Relaxed structures from a DFT study of interstitial H near the interface of Si3N4 on GaN(1-100)

They can include metastable forms and reference structures, such as a clean host or a free molecule. Learned potentials proposed many of the starting structures, and made any amorphous part.

A periodic cell (Ga80H19N150Si50, charge +1), relaxed in r2SCAN:
299
Lattice="12.7344 0 0 0 10.3688 0 -0.7444 -0.0573 24.4299" pbc="T T T"
H 7.721 9.917 -0.002
Ga 4.686 2.424 0.457
Ga 10.945 2.444 0.539
Ga 7.792 2.594 0.462
N 4.558 4.468 0.531
N 1.421 9.6 0.604
Ga 1.467 2.52 0.69
N 1.3 4.561 0.694
N 7.697 4.608 0.705
N 10.846 9.691 0.694
N 10.835 4.458 0.754
N 4.737 9.697 0.844
Ga 1.278 7.683 0.923
Ga 10.838 7.724 0.939
Ga 4.559 7.754 0.943
Ga 7.718 7.717 0.972
N 7.773 9.655 0.982
N 9.343 1.95 1.543
Ga 12.538 10.329 1.53
N 3.099 1.925 1.6
N 12.546 1.914 1.56
N 6.253 1.987 1.569
Ga 2.956 5.132 1.588
Ga 3.034 10.335 1.643
Ga 9.358 0.012 1.745
Ga 6.11 5.129 1.697
Ga 12.448 5.139 1.704
Ga 6.223 0.051 1.798
Ga 9.284 5.137 1.751
N 2.916 7.084 1.752
N 6.107 7.065 1.841
N 9.287 7.075 1.881
N 12.419 7.099 1.853
Ga 12.524 2.539 3.447
N 2.972 4.511 3.443
N 12.53 9.715 3.423
Ga 3.026 2.558 3.454
Ga 6.183 2.569 3.457
Ga 9.342 2.556 3.452
N 6.13 4.507 3.513
N 12.495 4.49 3.516
N 2.978 9.695 3.47
N 9.309 4.494 3.553
Ga 2.939 7.733 3.576
Ga 6.132 7.75 3.628
Ga 12.481 7.758 3.628
N 6.168 9.712 3.585
N 9.359 9.713 3.555
Ga 9.315 7.751 3.654
N 1.403 1.93 4.369
N 4.595 1.929 4.409
N 7.762 1.931 4.408
N 10.939 1.924 4.394
Ga 1.374 5.139 4.412
Ga 4.538 5.154 4.436
Ga 1.379 10.346 4.385
Ga 4.554 10.348 4.445
Ga 10.965 10.345 4.429
Ga 10.913 5.142 4.469
Ga 7.719 5.153 4.469
N 1.356 7.096 4.483
N 4.525 7.106 4.495
N 7.715 7.103 4.53
N 10.905 7.096 4.535
Ga 7.765 10.353 4.475
Ga 1.389 2.559 6.239
N 1.378 9.7 6.227
Ga 4.576 2.57 6.264
Ga 7.751 2.566 6.271
Ga 10.937 2.553 6.263
N 1.383 4.51 6.256
N 4.554 4.52 6.272
N 7.725 4.513 6.294
N 10.915 4.502 6.298
Ga 1.366 7.741 6.308
Ga 7.723 7.749 6.347
Ga 10.909 7.739 6.349
Ga 4.542 7.752 6.322
N 4.546 9.708 6.269
N 7.754 9.703 6.285
N 10.955 9.696 6.264
Ga 6.15 -0.014 7.167
N -0.194 1.917 7.186
N 2.977 1.933 7.184
N 6.159 1.94 7.208
N 9.347 1.922 7.193
Ga -0.212 5.135 7.198
Ga 9.315 5.141 7.228
Ga 2.967 5.155 7.207
Ga 6.139 5.16 7.224
N 2.952 7.108 7.223
N 6.127 7.114 7.245
N 9.309 7.094 7.247
N 12.513 7.09 7.22
Ga -0.191 10.332 7.19
Ga 2.952 10.347 7.179
Ga 9.356 10.337 7.175
Ga -0.189 2.536 9.048
Ga 2.984 2.584 9.032
Ga 9.347 2.553 9.049
N -0.207 4.486 9.033
Ga -0.24 7.726 9.044
Ga 2.953 7.757 9.046
N -0.179 9.681 9.025
N 2.961 9.712 9.01
N 6.152 9.726 8.976
N 9.346 9.681 8.984
Ga 6.165 2.594 9.066
N 2.986 4.532 9.052
N 6.146 4.536 9.061
N 9.295 4.5 9.065
Ga 9.287 7.727 9.079
Ga 6.133 7.771 9.075
Ga 4.567 0.035 9.87
Ga 7.758 -0.016 9.871
Ga 10.913 5.096 9.946
N 10.894 7.048 9.94
N 1.353 7.094 9.947
Ga 10.937 10.29 9.908
N 1.421 1.91 9.99
N 7.763 1.947 9.996
N 10.95 1.876 9.966
N 4.556 1.993 10.007
Ga 1.38 5.135 9.96
Ga 4.577 5.178 10.014
Ga 7.711 5.158 10.04
N 4.535 7.129 9.982
N 7.694 7.108 10.037
Ga 1.399 10.325 9.992
N 7.759 9.689 11.64
N 4.615 9.783 11.644
Ga 1.297 7.739 11.748
N 10.949 9.589 11.69
Ga 1.46 2.529 11.83
Ga 10.975 2.462 11.82
N 10.903 4.404 11.752
N 1.408 4.474 11.785
Ga 10.835 7.648 11.76
Ga 4.489 7.825 11.779
Ga 7.8 2.602 11.856
Ga 4.569 2.678 11.867
N 4.609 4.625 11.884
N 7.66 4.554 11.905
Ga 7.651 7.766 11.892
N 1.433 9.696 11.856
Ga 6.227 0.057 12.541
N 6.175 1.977 12.647
N -0.299 6.968 12.64
Ga 9.36 10.152 12.617
N -0.095 1.857 12.749
Ga -0.234 4.969 12.702
N 2.854 7.111 12.709
Ga -0.229 10.251 12.748
Ga 3.138 -0.028 12.764
N 9.385 1.741 12.789
Ga 9.334 4.968 12.782
Ga 2.943 5.176 12.762
N 9.271 6.951 12.767
N 6.001 7.379 12.938
N 3.035 1.935 12.979
Ga 6.124 5.308 13.036
H 6.168 2.155 13.654
H 11.97 9.9 14.138
Si 2.67 7.995 14.23
N 3.839 9.183 14.154
N 8.969 9.216 14.213
N -0.304 4.052 14.348
Si -0.297 7.429 14.305
N 9.3 3.894 14.369
N 3.163 4.358 14.42
Si 9.281 7.557 14.44
Si 5.453 8.57 14.356
N 6.369 9.986 14.372
Si 9.582 2.204 14.504
Si -0.108 2.39 14.45
Si 2.916 2.67 14.639
N 1.056 8.462 14.627
N 6.022 5.012 14.993
N 10.882 7.524 14.967
N 11.168 1.79 15.131
Si 7.875 10.057 15.183
N 1.402 2.15 15.395
N 0.282 6.3 15.441
H 11.17 0.857 15.527
Si 4.477 4.438 15.519
N 8.429 6.339 15.496
N 8.579 1.247 15.628
N 2.877 7.156 15.693
N 4.279 2.662 15.802
Si 9.178 4.697 15.849
Si -0.361 4.83 15.845
N 5.577 7.591 15.759
Si 6.767 6.324 16.028
H 10.932 7.3 15.954
Si 1.277 7.455 16.099
H 7.33 3.528 16.433
N 10.777 4.854 16.515
N 7.687 9.065 16.55
Si 4.196 7.129 16.688
H 6.712 8.816 16.688
N 2.23 0.125 16.919
N 8.245 3.58 16.883
N 4.266 5.383 16.989
Si 1.611 1.772 17.126
H 1.592 4.856 17.098
N 0.653 4.49 17.224
Si 8.645 1.903 17.289
Si 4.442 2.243 17.455
N 0.811 8.032 17.588
H 9.907 9.789 17.574
N 6.617 6.275 17.901
Si 8.534 9.484 17.946
Si 1.033 9.734 17.856
N 12.044 9.956 17.945
N 4.784 0.607 18.03
N 2.857 2.532 18.131
Si 10.852 5.355 18.118
N 3.834 8.115 18.084
Si 3.436 9.852 18.105
N 5.614 3.299 18.249
Si 5.382 5.106 18.244
N 7.742 0.686 18.313
N 0.251 2.002 18.307
N 10.101 2.133 18.276
N 10.899 7.048 18.294
Si 12.08 8.215 18.464
Si 11.484 1.053 18.703
Si 0.359 3.717 18.718
H 2.333 6.204 18.835
Si 6.215 0.284 19.029
N 9.329 5.145 18.978
N 8.467 8.097 18.968
N 11.576 4.243 19.246
Si 6.867 7.524 19.276
N 2.076 9.882 19.274
Si 9.959 3.535 19.41
Si 9.537 6.856 19.389
Si 3.419 6.999 19.4
N 6.041 9.016 19.415
N 4.753 5.853 19.702
Si 2.806 2.995 19.791
Si 5.796 2.783 19.911
N 1.576 4.196 19.91
H 7.506 4.363 19.895
N -0.161 8.351 20.083
H 5.337 8.942 20.145
N 11.021 0.441 20.352
H 1.887 0.943 20.469
N 6.001 1.187 20.508
N 4.309 3.289 20.53
Si 1.465 8.888 20.519
N 6.956 3.853 20.592
N 2.81 7.816 20.806
N 9.456 2.842 20.935
N 2.186 1.782 20.996
H 12.072 3.369 20.956
N 9.98 6.895 21.009
N 6.88 7.224 21.003
Si 4.798 4.837 21.125
H 10.687 6.183 21.21
Si 11.858 9.502 21.163
H 7.1 6.279 21.285
Si 10.607 1.697 21.543
N -0.617 2.5 21.478
Si 1.753 5.011 21.464
H 2.989 1.494 21.583
N 0.693 9.821 21.776
Si 8.025 3.241 21.884
N 3.354 5.238 21.883
Si 0.907 2.335 22.19
Si 5.888 1.012 22.293
N 1.154 6.397 22.363
Si 9.791 7.827 22.394
Si 6.943 8.27 22.445
H 11.548 3.889 22.478
Si 2.632 7.444 22.507
N 10.995 9.055 22.544
N 1.23 3.915 22.639
N 8.522 9.037 22.642
N 5.582 4.854 22.697
N 5.739 9.594 22.668
N 7.115 2.106 22.906
N 8.449 4.611 22.857
N 11.455 4.831 22.856
N 2.677 9.181 23.09
N 10.155 1.323 23.188
N 4.386 1.267 23.253
Si 0.328 5.199 23.44
Si 4.078 5.298 23.447
Si 9.842 10.022 23.392
Si 1.202 10.067 23.378
Si 6.997 5.34 23.535
Si 4.175 9.923 23.521
N 1.02 1.386 23.563
Si 9.955 5.155 23.586
N 9.909 6.818 23.735
N 3.753 6.933 23.688
N 6.902 7.037 23.652
H 0.005 6.764 24.114

A periodic cell (Ga80H19N150Si50, charge +1), relaxed in r2SCAN:
299
Lattice="12.7344 0 0 0 10.3688 0 -0.7444 -0.0573 24.4299" pbc="T T T"
H 7.74 9.922 0.003
Ga 10.945 2.443 0.532
Ga 7.801 2.603 0.461
N 4.557 4.483 0.542
Ga 4.66 2.475 0.556
N 1.427 9.603 0.61
Ga 1.457 2.522 0.667
N 1.301 4.565 0.694
N 7.695 4.61 0.707
N 10.848 9.687 0.696
N 10.833 4.458 0.756
N 4.744 9.721 0.822
Ga 1.276 7.684 0.912
Ga 10.843 7.722 0.937
Ga 4.555 7.761 0.945
Ga 7.725 7.719 0.975
N 7.78 9.656 0.986
N 9.34 1.952 1.543
Ga 12.542 10.331 1.529
N 3.084 1.933 1.616
N 12.543 1.916 1.558
N 6.252 1.983 1.552
Ga 2.944 5.147 1.595
Ga 3.024 10.339 1.639
Ga 9.367 0.014 1.749
Ga 6.116 5.146 1.704
Ga 12.448 5.142 1.701
Ga 6.229 0.045 1.8
Ga 9.288 5.139 1.752
N 2.917 7.096 1.757
N 6.107 7.079 1.843
N 9.289 7.076 1.882
N 12.42 7.099 1.853
Ga 12.522 2.542 3.444
N 2.97 4.518 3.447
N 12.53 9.718 3.422
Ga 3.015 2.567 3.47
Ga 6.183 2.573 3.464
Ga 9.344 2.56 3.453
N 6.13 4.51 3.512
N 12.496 4.492 3.516
N 2.981 9.702 3.467
N 9.309 4.497 3.554
Ga 2.938 7.739 3.58
Ga 6.132 7.755 3.634
Ga 12.481 7.761 3.627
N 6.167 9.718 3.584
N 9.36 9.715 3.558
Ga 9.317 7.753 3.656
N 1.398 1.932 4.373
N 4.594 1.935 4.407
N 7.761 1.933 4.404
N 10.938 1.926 4.393
Ga 1.37 5.144 4.416
Ga 4.536 5.159 4.44
Ga 1.378 10.348 4.386
Ga 10.967 10.347 4.431
Ga 4.552 10.353 4.447
Ga 10.915 5.144 4.47
Ga 7.721 5.156 4.472
N 1.355 7.101 4.485
N 4.526 7.111 4.496
N 7.715 7.106 4.53
N 10.906 7.098 4.536
Ga 7.767 10.354 4.476
Ga 1.387 2.562 6.245
N 1.379 9.703 6.227
Ga 4.576 2.574 6.268
Ga 7.751 2.569 6.273
Ga 10.937 2.556 6.264
N 1.383 4.513 6.258
N 4.554 4.524 6.273
N 7.725 4.514 6.293
N 10.915 4.504 6.298
Ga 1.365 7.744 6.31
Ga 4.542 7.755 6.325
Ga 7.724 7.751 6.349
N 4.546 9.711 6.268
N 7.754 9.705 6.284
N 10.956 9.698 6.264
Ga 10.91 7.741 6.35
Ga 6.15 -0.012 7.168
N -0.196 1.919 7.188
N 2.977 1.936 7.183
N 6.159 1.942 7.208
N 9.347 1.923 7.191
Ga -0.212 5.137 7.201
Ga 9.316 5.143 7.229
Ga 2.967 5.157 7.21
Ga 6.14 5.163 7.227
N 2.952 7.11 7.223
N 6.128 7.116 7.245
N 9.309 7.095 7.247
N 12.513 7.092 7.221
Ga -0.191 10.334 7.192
Ga 2.952 10.35 7.18
Ga 9.357 10.339 7.176
Ga 2.985 2.586 9.035
N -0.207 4.487 9.033
Ga -0.24 7.727 9.046
Ga 2.954 7.759 9.048
N -0.178 9.682 9.024
N 2.962 9.714 9.009
N 6.153 9.727 8.975
N 9.347 9.681 8.983
Ga -0.189 2.537 9.051
Ga 6.166 2.595 9.069
Ga 9.347 2.554 9.05
N 2.986 4.534 9.052
N 6.147 4.537 9.061
N 9.296 4.501 9.064
Ga 9.288 7.728 9.08
Ga 6.134 7.772 9.077
Ga 4.568 0.036 9.871
Ga 7.758 -0.015 9.872
Ga 10.914 5.096 9.949
N 10.894 7.049 9.938
N 1.354 7.094 9.945
Ga 10.938 10.291 9.908
N 1.421 1.911 9.99
N 7.763 1.947 9.996
N 10.95 1.877 9.966
N 4.557 1.995 10.008
Ga 1.38 5.135 9.962
Ga 4.578 5.179 10.016
Ga 7.712 5.158 10.042
N 4.535 7.13 9.981
N 7.695 7.109 10.037
Ga 1.399 10.325 9.994
N 7.76 9.688 11.639
N 4.616 9.783 11.643
Ga 1.297 7.739 11.748
N 10.95 9.589 11.688
Ga 1.461 2.528 11.834
Ga 10.977 2.461 11.823
N 10.904 4.403 11.752
N 1.409 4.473 11.785
Ga 10.835 7.647 11.76
Ga 4.489 7.826 11.78
Ga 7.802 2.602 11.858
Ga 4.568 2.678 11.871
N 4.61 4.625 11.883
N 7.662 4.553 11.904
Ga 7.652 7.766 11.893
N 1.434 9.696 11.855
Ga 6.228 0.056 12.541
N 6.176 1.977 12.648
N -0.299 6.966 12.635
Ga 9.362 10.151 12.617
Ga -0.233 4.967 12.705
N 2.856 7.11 12.706
Ga -0.228 10.25 12.749
Ga 3.14 -0.028 12.765
N 9.386 1.74 12.787
N -0.093 1.854 12.75
Ga 9.336 4.967 12.783
Ga 2.944 5.176 12.762
N 9.272 6.949 12.766
N 6.002 7.377 12.936
N 3.036 1.935 12.98
Ga 6.125 5.307 13.038
H 6.169 2.154 13.655
H 11.965 9.896 14.137
Si 2.671 7.994 14.228
N 3.842 9.18 14.15
N 8.97 9.213 14.209
N -0.306 4.049 14.348
Si -0.296 7.428 14.3
N 9.302 3.892 14.369
N 3.165 4.357 14.417
Si 9.282 7.555 14.441
Si 5.456 8.568 14.354
N 6.372 9.984 14.371
Si 9.584 2.201 14.504
Si -0.105 2.388 14.455
Si 2.913 2.67 14.645
N 1.057 8.461 14.619
N 6.023 5.007 14.992
N 10.884 7.521 14.966
N 11.169 1.786 15.129
Si 7.878 10.054 15.182
N 1.403 2.153 15.399
N 0.287 6.295 15.427
H 11.171 0.857 15.535
Si 4.478 4.435 15.52
N 8.43 6.335 15.495
N 8.581 1.244 15.625
N 2.877 7.157 15.69
N 4.273 2.664 15.809
Si -0.357 4.829 15.846
N 5.58 7.588 15.755
Si 9.182 4.695 15.85
Si 6.769 6.319 16.027
H 10.937 7.291 15.951
Si 1.276 7.453 16.093
H 7.332 3.524 16.423
N 10.78 4.852 16.516
N 7.693 9.058 16.547
Si 4.198 7.129 16.683
H 6.719 8.805 16.683
N 2.225 0.122 16.91
N 8.244 3.578 16.878
N 4.268 5.385 16.985
Si 1.612 1.771 17.138
H 1.592 4.874 17.107
N 0.653 4.505 17.23
Si 8.648 1.902 17.287
Si 4.423 2.25 17.467
N 0.798 8.03 17.576
H 9.911 9.779 17.577
N 6.617 6.271 17.903
Si 8.537 9.476 17.944
Si 1.029 9.731 17.851
N 12.04 9.958 17.942
N 4.779 0.607 18.025
Si 10.861 5.348 18.121
N 3.843 8.116 18.076
Si 3.427 9.851 18.098
N 2.85 2.522 18.152
Si 5.376 5.105 18.244
N 7.744 0.681 18.303
N 0.239 2.012 18.288
N 10.099 2.132 18.275
N 5.609 3.301 18.251
N 10.896 7.044 18.293
Si 12.074 8.217 18.459
Si 11.491 1.061 18.7
Si 0.376 3.722 18.725
H 2.33 6.207 18.808
Si 6.214 0.282 18.998
N 9.332 5.139 18.977
N 8.463 8.093 18.973
N 11.582 4.236 19.25
Si 6.862 7.521 19.272
N 2.075 9.855 19.258
Si 9.965 3.53 19.41
Si 9.536 6.848 19.386
Si 3.41 6.998 19.384
N 6.046 9.018 19.405
N 4.749 5.859 19.699
Si 5.789 2.797 19.912
Si 2.77 2.916 19.856
N 1.595 4.215 19.902
H 7.515 4.357 19.887
N -0.169 8.353 20.078
H 5.289 8.936 20.077
N 11.031 0.457 20.355
N 6.017 1.187 20.487
N 4.311 3.289 20.547
Si 1.46 8.886 20.513
H 1.998 0.881 20.597
N 6.963 3.856 20.588
N 2.805 7.809 20.796
N 9.451 2.836 20.933
H 12.082 3.321 20.944
N 2.134 1.804 20.994
N 9.972 6.888 21.009
N 6.864 7.233 21.007
Si 4.781 4.84 21.118
H 10.682 6.178 21.21
Si 11.858 9.508 21.158
H 7.032 6.278 21.29
Si 1.752 4.993 21.454
Si 10.608 1.703 21.557
N -0.641 2.518 21.565
N 0.69 9.799 21.783
Si 8.03 3.247 21.874
N 3.351 5.279 21.887
Si 0.954 2.302 22.148
Si 5.951 0.99 22.229
N 1.143 6.381 22.358
Si 9.79 7.825 22.39
Si 6.95 8.261 22.448
H 3.614 1.596 22.481
H 11.561 3.878 22.471
Si 2.633 7.398 22.485
N 10.984 9.06 22.537
N 1.251 3.898 22.641
N 8.515 9.036 22.644
N 5.581 4.851 22.695
N 5.742 9.62 22.69
N 7.108 2.101 22.9
N 8.449 4.604 22.864
N 11.459 4.825 22.865
N 2.671 9.156 23.083
N 4.323 1.287 23.174
N 10.13 1.322 23.197
Si 0.337 5.17 23.425
Si 4.085 5.305 23.448
Si 9.838 10.021 23.395
Si 1.202 10.066 23.374
Si 6.997 5.337 23.533
Si 4.156 9.87 23.5
N 1.036 1.38 23.567
Si 9.962 5.154 23.585
N 9.9 6.818 23.734
N 3.762 6.941 23.692
N 6.895 7.036 23.656
H 0.03 6.794 24.096

A periodic cell (Ga80H19N150Si50, charge -1), relaxed in r2SCAN:
299
Lattice="12.7344 0 0 0 10.3688 0 -0.7444 -0.0573 24.4299" pbc="T T T"
Ga 4.701 2.414 0.46
Ga 10.938 2.444 0.532
Ga 7.792 2.59 0.455
N 4.548 4.477 0.499
N 1.413 9.597 0.591
Ga 1.444 2.501 0.707
N 10.837 4.463 0.735
N 1.298 4.577 0.675
N 7.695 4.61 0.688
N 10.836 9.687 0.675
N 4.744 9.692 0.839
Ga 1.272 7.7 0.949
Ga 10.83 7.725 0.935
Ga 4.562 7.753 0.933
Ga 7.717 7.718 0.967
N 7.772 9.654 0.971
N 9.34 1.95 1.532
Ga 12.527 10.327 1.535
N 3.098 1.928 1.591
N 12.53 1.912 1.559
N 6.259 1.987 1.571
Ga 2.957 5.132 1.597
Ga 9.356 0.014 1.743
Ga 6.11 5.126 1.696
Ga 9.282 5.133 1.746
Ga 12.442 5.134 1.714
N 2.915 7.085 1.733
Ga 3.037 10.337 1.651
Ga 6.227 0.051 1.804
N 6.106 7.063 1.83
N 12.415 7.098 1.847
N 9.283 7.073 1.873
N 2.97 4.505 3.441
N 12.525 9.707 3.421
Ga 9.339 2.548 3.452
Ga 12.52 2.531 3.455
Ga 3.021 2.551 3.456
Ga 6.183 2.563 3.463
N 6.13 4.502 3.508
N 9.307 4.488 3.544
N 12.493 4.483 3.516
N 2.98 9.687 3.47
Ga 2.941 7.728 3.576
Ga 6.13 7.745 3.626
Ga 12.476 7.754 3.634
N 6.169 9.705 3.586
N 9.357 9.707 3.55
Ga 9.311 7.747 3.653
N 1.401 1.922 4.372
N 4.593 1.924 4.409
N 7.762 1.925 4.412
N 10.934 1.918 4.397
Ga 1.372 5.13 4.417
Ga 4.537 5.145 4.437
Ga 1.377 10.34 4.385
Ga 4.554 10.343 4.449
Ga 10.962 10.34 4.431
Ga 7.718 5.146 4.47
Ga 10.909 5.133 4.471
N 1.355 7.088 4.478
N 4.525 7.097 4.49
N 7.713 7.095 4.526
N 10.9 7.087 4.532
Ga 7.765 10.348 4.476
Ga 1.388 2.55 6.243
N 1.376 9.691 6.23
Ga 10.935 2.545 6.267
Ga 4.573 2.563 6.266
Ga 7.75 2.559 6.274
N 1.381 4.503 6.262
N 4.553 4.513 6.275
N 7.724 4.506 6.296
N 10.911 4.495 6.301
Ga 1.364 7.734 6.305
Ga 4.541 7.746 6.32
Ga 7.721 7.742 6.344
Ga 10.906 7.732 6.348
N 4.546 9.699 6.273
N 7.753 9.695 6.288
N 10.951 9.688 6.267
N -0.197 1.909 7.193
N 2.976 1.926 7.192
N 6.158 1.933 7.214
N 9.345 1.915 7.201
Ga -0.215 5.127 7.199
Ga 2.965 5.147 7.208
Ga 9.312 5.134 7.229
Ga 6.137 5.153 7.224
N 2.951 7.1 7.224
N 6.127 7.106 7.246
N 9.306 7.087 7.249
N 12.51 7.082 7.221
Ga -0.193 10.325 7.19
Ga 2.951 10.341 7.179
Ga 6.149 10.349 7.168
Ga 9.354 10.331 7.177
Ga -0.191 2.529 9.049
Ga 2.984 2.578 9.035
N -0.211 4.48 9.04
Ga -0.242 7.72 9.042
Ga 2.952 7.751 9.044
N -0.181 9.674 9.031
N 2.959 9.705 9.016
N 6.151 9.718 8.982
N 9.344 9.674 8.991
Ga 9.344 2.547 9.052
Ga 6.162 2.587 9.066
N 2.985 4.527 9.059
N 6.144 4.53 9.068
N 9.292 4.494 9.072
Ga 9.284 7.721 9.077
Ga 6.132 7.764 9.073
Ga 4.565 0.031 9.869
Ga 7.755 -0.021 9.871
Ga 10.91 5.09 9.946
N 10.89 7.042 9.943
N 1.352 7.087 9.949
Ga 10.936 10.286 9.907
N 1.42 1.904 9.998
N 7.76 1.941 10.004
N 10.948 1.87 9.975
N 4.555 1.988 10.017
Ga 1.378 5.128 9.959
Ga 4.575 5.172 10.015
Ga 7.708 5.152 10.041
N 4.534 7.123 9.986
N 7.692 7.102 10.045
Ga 1.397 10.32 9.992
N 7.756 9.684 11.645
N 4.613 9.78 11.648
Ga 1.295 7.737 11.743
N 10.947 9.586 11.695
Ga 1.462 2.526 11.831
Ga 10.973 2.457 11.82
N 10.9 4.4 11.758
N 1.405 4.471 11.792
Ga 10.831 7.645 11.757
Ga 4.487 7.823 11.776
Ga 7.797 2.599 11.855
Ga 4.564 2.676 11.868
N 4.609 4.624 11.893
N 7.656 4.551 11.913
Ga 7.646 7.76 11.891
N 1.432 9.693 11.863
Ga 6.223 0.056 12.541
N -0.304 6.967 12.64
Ga 9.358 10.148 12.615
N 6.173 1.976 12.656
Ga -0.237 4.966 12.701
N 2.852 7.11 12.712
Ga -0.231 10.249 12.746
Ga 3.136 -0.029 12.766
N 9.384 1.735 12.796
N -0.094 1.854 12.756
Ga 9.332 4.963 12.78
Ga 2.941 5.173 12.761
N 9.268 6.946 12.776
N 5.996 7.38 12.949
N 3.034 1.932 12.992
Ga 6.121 5.305 13.039
H 6.166 2.154 13.662
H 11.975 9.901 14.142
Si 2.669 7.995 14.227
N 3.839 9.181 14.161
N 8.971 9.213 14.217
N -0.31 4.047 14.35
Si -0.301 7.43 14.3
N 9.298 3.89 14.374
N 3.158 4.36 14.425
Si 9.28 7.554 14.443
Si 5.452 8.564 14.355
N 6.368 9.982 14.375
Si 9.581 2.199 14.503
Si -0.109 2.386 14.454
Si 2.91 2.669 14.642
N 1.055 8.459 14.626
N 6.019 5.005 15.005
N 10.881 7.522 14.974
N 11.166 1.788 15.136
Si 7.873 10.052 15.18
N 1.398 2.156 15.4
N 0.283 6.295 15.426
H 11.169 0.853 15.53
Si 4.471 4.433 15.524
N 8.425 6.334 15.508
N 8.577 1.243 15.626
N 2.876 7.153 15.69
N 4.27 2.66 15.805
Si -0.361 4.829 15.84
N 5.577 7.587 15.763
Si 9.177 4.694 15.851
Si 6.761 6.314 16.033
H 10.936 7.297 15.96
Si 1.275 7.448 16.09
H 7.322 3.536 16.461
N 10.778 4.855 16.512
N 7.687 9.06 16.548
Si 4.193 7.123 16.688
H 6.713 8.806 16.684
N 2.234 0.117 16.894
N 8.248 3.576 16.889
N 4.255 5.381 16.993
Si 1.618 1.763 17.128
H 1.593 4.867 17.098
N 0.649 4.515 17.229
Si 8.646 1.897 17.283
Si 4.424 2.249 17.462
N 0.803 8.023 17.573
H 9.909 9.781 17.573
Si 1.044 9.724 17.843
N 6.604 6.266 17.913
Si 8.535 9.48 17.941
N 12.051 9.954 17.931
N 4.784 0.607 18.019
N 2.845 2.531 18.139
Si 10.86 5.354 18.114
N 3.841 8.103 18.083
Si 3.436 9.849 18.095
N 5.621 3.298 18.227
N 7.745 0.682 18.302
N 0.237 2.01 18.269
N 10.102 2.127 18.262
Si 5.362 5.099 18.254
N 10.907 7.047 18.297
Si 12.086 8.219 18.461
Si 11.497 1.056 18.687
Si 0.361 3.71 18.706
H 2.31 6.212 18.853
Si 6.215 0.282 19.014
N 9.332 5.145 18.965
N 8.468 8.092 18.96
N 11.574 4.233 19.236
N 2.092 9.857 19.236
Si 6.867 7.52 19.268
Si 9.954 3.529 19.392
Si 9.538 6.85 19.383
Si 3.409 7.002 19.404
N 6.046 9.015 19.396
N 4.722 5.834 19.716
Si 5.807 2.772 19.888
Si 2.763 2.89 19.853
N 1.548 4.171 19.928
H 7.503 4.372 19.88
N -0.149 8.369 20.076
H 5.357 8.945 20.141
N 11.046 0.465 20.343
N 6.025 1.179 20.491
N 4.319 3.25 20.491
Si 1.477 8.942 20.511
N 6.959 3.849 20.571
N 2.799 7.819 20.812
N 9.448 2.84 20.912
H 12.063 3.355 20.904
N 2.124 1.817 21.004
N 9.977 6.887 21
N 6.872 7.223 20.989
Si 4.771 4.779 21.116
H 10.673 6.166 21.207
Si 11.862 9.511 21.158
H 6.968 6.261 21.277
H 2.804 1.181 21.403
Si 1.748 5.033 21.424
Si 10.601 1.707 21.536
N -0.647 2.552 21.524
N 0.686 9.811 21.794
Si 8.023 3.241 21.866
N 3.332 5.125 21.914
Si 0.91 2.239 22.11
Si 5.892 1.015 22.281
N 1.17 6.388 22.374
Si 9.782 7.825 22.38
Si 6.937 8.266 22.433
H 11.578 3.892 22.479
Si 2.621 7.506 22.516
N 10.981 9.053 22.522
N 8.515 9.03 22.617
N 5.741 9.588 22.648
N 1.208 3.893 22.666
N 5.592 4.871 22.667
N 8.453 4.613 22.837
N 11.455 4.854 22.821
N 7.119 2.111 22.883
N 2.683 9.211 23.087
N 10.14 1.315 23.164
H 2.046 3.816 23.237
N 4.425 1.262 23.269
Si 4.106 5.321 23.436
Si 9.831 10.02 23.377
Si 1.199 10.08 23.386
Si 0.26 5.304 23.477
Si 7.005 5.341 23.523
Si 4.194 9.933 23.525
N 1.006 1.397 23.559
Si 9.952 5.157 23.572
N 3.762 6.954 23.65
N 6.9 7.037 23.642
N 9.906 6.82 23.723
H -0.086 6.759 24.121
H 6.975 9.867 24.42
